{"compound": "In0.125Ga0.875N/In0.125Al0.875N on GaN(0001)", "method": "HSE06 + SOC", "remark": "this method failed a lab check: barrier for holes", "hole barrier from the first layer into the second [eV]": 0.605}
{"compound": "MgSe/InP interface, pseudomorphic on InP(110)", "method": "HSE06 + SOC", "hole barrier from the first layer into the second [eV]": -1.381, "calculated first layer's gap [eV]": 3.533, "calculated second layer's gap [eV]": 1.384}